DFT results

columbium carbide (NbC) [No. 225], bismuth diffusion via vacancies, on Nb's site, paired with a vacancy of Nb | RPBE on r2SCAN geometries (remark: not checked against measurements; the ideal crystal is unstable in this method; the host rearranges differently round the pair and the lone vacancy) | solute–vacancy binding energy (positive = attractive): 0.45 eV
hafnium(IV) carbide (HfC) [No. 225], antimony diffusion via vacancies, on C's site, paired with a vacancy of C | optB86b-vdW on r2SCAN geometries (remark: not checked against measurements) | solute–vacancy binding energy (positive = attractive): 0.19 eV
RuTi [No. 221], yttrium diffusion via vacancies, on Ti's site, paired with a vacancy of Ti | optB86b-vdW on r2SCAN geometries (remark: not checked against measurements) | solute–vacancy binding energy (positive = attractive): 0.16 eV
gold dialuminide (AuAl₂) [No. 225], ruthenium diffusion via vacancies, on Al's site, paired with a vacancy of Al | optB86b-vdW on r2SCAN geometries (remark: not checked against measurements) | solute–vacancy binding energy (positive = attractive): 1.61 eV